Simulation summary

Compound & System & Functional & Remark & IP [eV] \\
\hline
GaInTe2 & two-dimensional crystal & LAK & doubtful & 5.41 \\
WSSe & two-dimensional crystal, under an in-plane biaxial strain of -2% & PBE+SOC & doubtful & 4.75 \\
Sn3PbO4 & two-dimensional crystal & GGA-PBE & doubtful & 5.22 \\
Pt3TeS2Se3 & two-dimensional crystal & PBE0@PBE & - & 6.41 \\
Mo2S3Se & two-dimensional crystal, under an in-plane biaxial strain of +2% & GGA-PBE & doubtful & 5.88 \\
TiS2 & two-dimensional crystal, at the lattice parameters of HfS2 & GGA-PBE & - & 6.32 \\
MoSTe & two-dimensional crystal & AM05 & doubtful & 4.36 \\
WMoTe4 & sheet & HSE & - & 5.12 \\
Sn2S3Se & two-dimensional crystal & HSE06@PBE & doubtful & 6.79 \\
BiSb3Te6 & two-dimensional crystal & r2SCAN+rVV10 & - & 5.18 \\
In2SbAsSe3Te3 & two-dimensional crystal, at the lattice parameters of Ga2SbAsSe3Te3 & GGA-PBE & doubtful & 5.22 \\
GaS & two-dimensional crystal, at the lattice parameters of GaSe & LDA & - & 6.05 \\
Bi3Tl2Pt4I3 & two-dimensional crystal & RPBE & doubtful & 4.54 \\
SnPtS4 & sheet & GGA-PBE & - & 6.05 \\
SnTe & two-dimensional crystal & GGA-PBEsol & - & 4.73 \\
Bi2InSbS6 & sheet & GGA-PBE & doubtful & 5.89 \\
AsCl3 & two-dimensional crystal & GGA-PBEsol & - & 7.22 \\
CuBr & two-dimensional crystal & vdW-DF & - & 5.45 \\
HfSn2S4Se2 & sheet, -1.2% biaxial strain in its plane & GGA-PBE & doubtful & 6.28 \\
SnGeHf2O6 & two-dimensional crystal, under an in-plane biaxial strain of +1.5% & GGA-PBEsol & doubtful & 5.84 \\
SnTiF8 & two-dimensional crystal & PW91 & - & 10.81 \\
W2Se3Te & two-dimensional crystal, under an in-plane biaxial strain of -2% & HSE & doubtful & 5.51 \\
GeBi2Te4 & sheet, +1% biaxial strain in its plane & HSEsol & doubtful & 5.65 \\
Sn2NBr & two-dimensional crystal, in-plane uniaxial ε = +1.6%, ⊥ shortest lattice translation, other dimensions kept constant & HSE06@PBE & - & 5.68 \\